First-principles data

The Ge-C pair (GeZr–CO) in monoclinic ZrO$_{2}$ (P2$_{1}$/c, #14) (charge -2, at a 4-fold site of O, C1 symmetry, atom: the defect's C, with 1 Ge, 3 Zr and 2 O as neighbours) was studied in r2SCAN, where its single-atom spring constant k$_{max}$ along the stiffest direction with all other atoms clamped equals 25.8 eV/Å², its second-largest eigenvalue of the single-atom Hessian (all other atoms frozen) equals 14.4 eV/Å² and its minimum principal value of the onsite force-constant tensor Φ$_{ii}$ (all other atoms clamped) equals 11.0 eV/Å².
The vacancy-N pair (VLa–NO) in rhombohedral LaAlO$_{3}$ (charge +1, C1 symmetry, atom: the defect's N, with 2 O and 1 La as neighbours) was studied in r2SCAN, where its single-atom spring constant k$_{max}$ along the stiffest direction with all other atoms clamped equals 36.9 eV/Å², its second-largest eigenvalue of the single-atom Hessian (all other atoms frozen) equals 23.1 eV/Å² and its minimum principal value of the onsite force-constant tensor Φ$_{ii}$ (all other atoms clamped) equals 3.69 eV/Å².
Within r2SCAN, the N-Ca pair (NO–CaY) in cubic Y$_{2}$O$_{3}$ (Ia$\bar{3}$, #206) (charge +2, C1 symmetry, atom: the defect's N, with 1 O, 1 Ca and 2 Y as neighbours) is found to have a single-atom spring constant k$_{max}$ along the stiffest direction with all other atoms clamped of 55.5 eV/Å², a second-largest eigenvalue of the single-atom Hessian (all other atoms frozen) of 5.05 eV/Å² and a minimum principal value of the onsite force-constant tensor Φ$_{ii}$ (all other atoms clamped) of 1.95 eV/Å².
The Cr-Al pair (Cr$_{i}$–Al$_{Si}$) in diamond cubic Si (Fd$\bar{3}$m, #227) (charge 0, C3v symmetry, atom: the defect's Al, with 4 Si and 1 Cr as neighbours) was studied in r2SCAN, where its single-atom spring constant k$_{max}$ along the stiffest direction with all other atoms clamped equals 18.8 eV/Å², its second-largest eigenvalue of the single-atom Hessian (all other atoms frozen) equals 7.67 eV/Å² and its minimum principal value of the onsite force-constant tensor Φ$_{ii}$ (all other atoms clamped) equals 7.50 eV/Å².
Within r2SCAN, S on O's site in alpha-quartz SiO2 (P3221) (charge +1, C1 symmetry, atom: the defect's S, with 2 Si as neighbours) is found to have a single-atom spring constant k$_{max}$ along the stiffest direction with all other atoms clamped of 18.6 eV/Å², a second-largest eigenvalue of the single-atom Hessian (all other atoms frozen) of 12.1 eV/Å² and a minimum principal value of the onsite force-constant tensor Φ$_{ii}$ (all other atoms clamped) of 3.10 eV/Å².
The O-O pair (O$_{i}$–O$_{i}$) in HfZrO$_{4}$ (Pc, #7) (polar orthorhombic phase, Hf and Zr in alternate (001) planes, charge +2, at a 3-fold site of O, C1 symmetry, atom: the O with the 3rd shortest nearest-neighbour distance of the defect's 3, with 1 O, 2 Hf and 1 Zr as neighbours) was studied in r2SCAN (remark: the structure may be metastable in r2SCAN), where its single-atom spring constant k$_{max}$ along the stiffest direction with all other atoms clamped equals 28.3 eV/Å², its second-largest eigenvalue of the single-atom Hessian (all other atoms frozen) equals 19.6 eV/Å² and its minimum principal value of the onsite force-constant tensor Φ$_{ii}$ (all other atoms clamped) equals 7.54 eV/Å².
The H-Ga pair (H$_{i}$–Ga$_{Mg}$) in MgO (Fm$\bar{3}$m, #225) (charge -2, C3v symmetry, atom: the defect's H, with 1 Ga, 3 Mg and 1 O as neighbours) was studied in r2SCAN, where its single-atom spring constant k$_{max}$ along the stiffest direction with all other atoms clamped equals 11.2 eV/Å², its second-largest eigenvalue of the single-atom Hessian (all other atoms frozen) equals 9.69 eV/Å², its minimum principal value of the onsite force-constant tensor Φ$_{ii}$ (all other atoms clamped) equals 9.62 eV/Å² and its harmonic zero-point energy difference (H minus D) equals 89 meV.
N on O's site next to interstitial H in rutile GeO2 (P42/mnm) (charge 0, Cs symmetry, atom: the defect's H, with 1 N as neighbours) was studied in r2SCAN, where its single-atom spring constant k$_{max}$ along the stiffest direction with all other atoms clamped equals 40.5 eV/Å², its second-largest eigenvalue of the single-atom Hessian (all other atoms frozen) equals 6.58 eV/Å², its minimum principal value of the onsite force-constant tensor Φ$_{ii}$ (all other atoms clamped) equals 3.90 eV/Å² and its harmonic zero-point energy difference (H minus D) equals 100 meV.
Within r2SCAN, a Si substitutional on In (SiIn) in CuAu-I ordered InGaAs$_{2}$ (P$\bar{4}$m2, #115) (In and Ga in alternate (001) planes (the real alloy is mostly random), charge +1, D2d symmetry, atom: the defect's Si, with 4 As as neighbours) is found to have a single-atom spring constant k$_{max}$ along the stiffest direction with all other atoms clamped of 11.2 eV/Å², a second-largest eigenvalue of the single-atom Hessian (all other atoms frozen) of 10.8 eV/Å² and a minimum principal value of the onsite force-constant tensor Φ$_{ii}$ (all other atoms clamped) of 10.8 eV/Å².
Within r2SCAN, B on Be's site next to F on O's site in wurtzite BeO (P63mc) (charge -2, C1 symmetry, atom: the defect's F, with 3 Be as neighbours) is found to have a single-atom spring constant k$_{max}$ along the stiffest direction with all other atoms clamped of 21.7 eV/Å², a second-largest eigenvalue of the single-atom Hessian (all other atoms frozen) of 11.4 eV/Å² and a minimum principal value of the onsite force-constant tensor Φ$_{ii}$ (all other atoms clamped) of 10.4 eV/Å².
Cd on In's site next to Si on In's site in zinc-blende InP (F-43m) (charge 0, Cs symmetry, atom: the defect's Si, with 4 P as neighbours) was studied in r2SCAN (remark: further local modes may be missing), where its single-atom spring constant k$_{max}$ along the stiffest direction with all other atoms clamped equals 12.8 eV/Å², its second-largest eigenvalue of the single-atom Hessian (all other atoms frozen) equals 11.6 eV/Å² and its minimum principal value of the onsite force-constant tensor Φ$_{ii}$ (all other atoms clamped) equals 11.4 eV/Å².
Within r2SCAN, the O-P pair (O$_{i}$–P$_{Ge}$) in zinc-blende SiGe (an ordered alloy, charge -1, C2v symmetry, atom: the defect's P, with 4 Si and 1 O as neighbours) is found to have a single-atom spring constant k$_{max}$ along the stiffest direction with all other atoms clamped of 14.6 eV/Å², a second-largest eigenvalue of the single-atom Hessian (all other atoms frozen) of 13.5 eV/Å² and a minimum principal value of the onsite force-constant tensor Φ$_{ii}$ (all other atoms clamped) of 8.92 eV/Å².
The Ga-B pair (GaAl–BAl) in 2H-AlN (charge 0, Cs symmetry, atom: the defect's B, with 4 N as neighbours) was studied in r2SCAN, where its single-atom spring constant k$_{max}$ along the stiffest direction with all other atoms clamped equals 16.8 eV/Å², its second-largest eigenvalue of the single-atom Hessian (all other atoms frozen) equals 15.2 eV/Å² and its minimum principal value of the onsite force-constant tensor Φ$_{ii}$ (all other atoms clamped) equals 14.6 eV/Å².
The H-Mg pair (H$_{i}$–Mg$_{Ga}$) in zinc-blende GaP (F$\bar{4}$3m, #216) (charge 0, Cs symmetry, atom: the defect's H, with 1 P and 1 Mg as neighbours) was studied in r2SCAN (remark: the cell may be too small), where its single-atom spring constant k$_{max}$ along the stiffest direction with all other atoms clamped equals 23.1 eV/Å², its second-largest eigenvalue of the single-atom Hessian (all other atoms frozen) equals 1.15 eV/Å², its minimum principal value of the onsite force-constant tensor Φ$_{ii}$ (all other atoms clamped) equals 0.52 eV/Å² and its harmonic zero-point energy difference (H minus D) equals 61 meV.
The Ga-B pair (GaSi–BSi) in 4H-SiC (P6$_{3}$mc, #186) (4H polytype, charge 0, C1 symmetry, atom: the defect's B, with 3 C as neighbours) was studied in r2SCAN, where its single-atom spring constant k$_{max}$ along the stiffest direction with all other atoms clamped equals 20.4 eV/Å², its second-largest eigenvalue of the single-atom Hessian (all other atoms frozen) equals 17.4 eV/Å² and its minimum principal value of the onsite force-constant tensor Φ$_{ii}$ (all other atoms clamped) equals 7.09 eV/Å².
Within r2SCAN, O on F's site next to Y on Ca's site in CaF2 (Fm-3m) (charge 0, C3v symmetry, atom: the defect's O, with 1 Y, 3 Ca and 6 F as neighbours) is found to have a single-atom spring constant k$_{max}$ along the stiffest direction with all other atoms clamped of 15.8 eV/Å², a second-largest eigenvalue of the single-atom Hessian (all other atoms frozen) of 8.82 eV/Å² and a minimum principal value of the onsite force-constant tensor Φ$_{ii}$ (all other atoms clamped) of 8.71 eV/Å².
Within r2SCAN, the Si-B pair (SiGe–BGe) in diamond-cubic Ge (at the measured lattice, charge -1, C3v symmetry, atom: the defect's Si, with 1 B and 3 Ge as neighbours) is found to have a single-atom spring constant k$_{max}$ along the stiffest direction with all other atoms clamped of 12.9 eV/Å², a second-largest eigenvalue of the single-atom Hessian (all other atoms frozen) of 11.3 eV/Å² and a minimum principal value of the onsite force-constant tensor Φ$_{ii}$ (all other atoms clamped) of 11.3 eV/Å².
Within r2SCAN, the H-vacancy pair (H$_{i}$–V$_{Te}$) in zinc-blende CdTe (F$\bar{4}$3m, #216) (charge +1, C2v symmetry, atom: the defect's H, with 2 Cd as neighbours) is found to have a single-atom spring constant k$_{max}$ along the stiffest direction with all other atoms clamped of 4.50 eV/Å², a second-largest eigenvalue of the single-atom Hessian (all other atoms frozen) of 1.60 eV/Å², a minimum principal value of the onsite force-constant tensor Φ$_{ii}$ (all other atoms clamped) of 0.95 eV/Å² and a harmonic zero-point energy difference (H minus D) of 41 meV.
Within r2SCAN, the O-Mg pair (OC–MgC) in diamond (C) (charge -2, Cs symmetry, atom: the defect's O, with 2 C and 1 Mg as neighbours) is found to have a single-atom spring constant k$_{max}$ along the stiffest direction with all other atoms clamped of 55.5 eV/Å², a second-largest eigenvalue of the single-atom Hessian (all other atoms frozen) of 52.2 eV/Å² and a minimum principal value of the onsite force-constant tensor Φ$_{ii}$ (all other atoms clamped) of 12.2 eV/Å².
The Ga-B pair (Ga$_{i}$–B$_{Ga}$) in wurtzite GaN (charge +1, Cs symmetry, atom: the defect's B, with 1 N and 4 Ga as neighbours) was studied in r2SCAN, where its single-atom spring constant k$_{max}$ along the stiffest direction with all other atoms clamped equals 85.1 eV/Å², its second-largest eigenvalue of the single-atom Hessian (all other atoms frozen) equals 4.59 eV/Å² and its minimum principal value of the onsite force-constant tensor Φ$_{ii}$ (all other atoms clamped) equals 4.31 eV/Å².